DFT results

Crystal & Space group & Case & Functional & Remark & Result \\
\hline
β-Si3N4 & P63/m & Ag_i, in its lowest form at each charge & DFT (r2SCAN) & not checked against measurements & (+/0) charge transition level above the VBM 3.78 eV; rate of change with pressure of ET − EV for the (+1/0) level 6 meV/GPa; pressure dependence of the (+1/0) level depth below EC, d(EC − ET)/dP 8 meV/GPa \\
monoclinic GaAl7N8 & Cm & Zn_Al, an ordered alloy, on the 2a site with 4 N neighbours at a mean 1.90 Å & hybrid DFT (HSE06) & the host's gap may be too narrow; not checked against measurements & (0/−) charge transition level above the VBM 0.82 eV; (0/−) charge transition level below the CBM 4.41 eV \\
hafnium adatom on free-standing single-layer 1T-PtSe2 & - & - & r2SCAN+rVV10 + SOC & an unsure charge correction; such values missed their lab check & (2+/+) charge transition level above the VBM -0.77 eV; (2+/+) charge transition level below the CBM 2.17 eV; vacuum-referenced (+2/+1) charge transition level -6.53 eV \\
Si & - & nearest-neighbor Al_Si–V_Si pair, net spin 2 μB at charge -1 and 1 μB at charge -2 & DFT (r2SCAN) & the spin is unsure; it has rearranged away from the named sites; this method missed its lab check & (−/2−) charge transition level above the VBM 0.69 eV; (−/2−) charge transition level below the CBM 0.09 eV \\
4H-SiC & P63mc & nearest-neighbor V_C–V_Si pair, on the hexagonal site of Si and the quasi-cubic site of C, net spin 1 μB at charge +1 and 2 μB at charge 0 & DD-r2SCAN & the spin is unsure; may be a broken-symmetry spin state & (+/0) charge transition level above the VBM 1.25 eV; (+/0) charge transition level below the CBM 2.25 eV \\
GaSb & - & Mg_Ga & DD-RSH-CAM + a hydrogenic model with r2SCAN's band mass & an unsure finite-size correction; spin-orbit coupling matters here, and is left out; this method missed its lab check & (0/−) charge transition level above the VBM 0.02 eV; (0/−) charge transition level below the CBM 1.00 eV \\
Pb2ZrTiO6 & R3m & Hf on Pb's site, on the 3a site with 9 O neighbours at a mean 2.77 Å & r2SCAN with HSE06 band edges + a polaron self-interaction correction & a lower state may be missing; spin-orbit coupling matters here, and is left out; less sure for a partly filled d or f shell; the host's gap is unsure & (2+/+) charge transition level above the VBM 3.17 eV; (2+/+) charge transition level below the CBM 0.71 eV \\
N on O's site in amorphous In-Ga oxide (In:Ga = 1:5) & - & at an O site originally bonded to Ga at 1.85 Å, Ga at 1.90 Å, Ga at 1.91 Å & hybrid DFT (HSE06) & a learned potential made the glass; not checked against measurements, and a related check on crystals missed; one site in one model & (+/−) charge transition level above the VBM 1.64 eV \\
vanadium on W's site in free-standing monolayer WSSe (Janus 2H) & - & - & hybrid DFT (HSE06) & depends on the cell's size; such values missed their lab check & (+/0) charge transition level above the VBM -0.11 eV; (+/0) charge transition level below the CBM 2.35 eV; vacuum-referenced (+1/0) charge transition level -5.93 eV \\
alpha-quartz GeO2 & P3121 & interstitial F & hybrid DFT (HSE06) & a lower state may be missing; the guest may have taken a host atom's site; the host's gap may be too narrow; this method missed its lab check & (2+/+) charge transition level above the VBM 1.58 eV; (2+/+) charge transition level below the CBM 4.27 eV \\
MgO & Fm-3m & interstitial Cr & hybrid DFT (HSE06) & a lower state may be missing; less sure for a partly filled d or f shell; the host's gap may be too narrow; this method missed its lab check & (2+/+) charge transition level above the VBM 3.83 eV; (2+/+) charge transition level below the CBM 2.71 eV; (+/0) charge transition level above the VBM 5.73 eV; (+/0) charge transition level below the CBM 0.81 eV \\
wurtzite BeO & P63mc & N on O's site & hybrid DFT (HSE06) & a charge may not be stable; the carriers may be the host's own; the host's gap may be too narrow; not checked against measurements & (4+/3+) charge transition level above the VBM 0.21 eV; (4+/3+) charge transition level below the CBM 9.35 eV \\
Hf substitutional at the Se site of freestanding single-layer 1T-HfSe2 & - & - & r2SCAN+rVV10 + SOC & the same atoms are lower as another defect; such values missed their lab check & (+/0) charge transition level above the VBM 0.53 eV; (+/0) charge transition level below the CBM 0.25 eV; vacuum-referenced (+1/0) charge transition level -5.18 eV; (0/−) charge transition level above the VBM 0.86 eV; (0/−) charge transition level below the CBM -0.08 eV; vacuum-referenced (0/-1) charge transition level -4.85 eV \\
AlN & - & Ti_Al & r2SCAN with HSE06 band edges & less sure for a partly filled d or f shell; the host's gap may be too narrow; this method missed its lab check & (+/0) charge transition level above the VBM 3.88 eV; (+/0) charge transition level below the CBM 1.72 eV; (0/−) charge transition level above the VBM 5.00 eV; (0/−) charge transition level below the CBM 0.60 eV \\
rhombohedral LaAlO3 & R-3c & Cu on Al's site, in its lowest form at each charge & hybrid DFT (HSE06) & not checked against measurements & (−/2−) charge transition level above the VBM 4.29 eV \\
orthorhombic HfZrO4 & Cmmm & Ga_Zr & DD-RSH-CAM & this method missed its lab check & (3+/−) charge transition level above the VBM 1.72 eV; (3+/−) charge transition level below the CBM 4.74 eV \\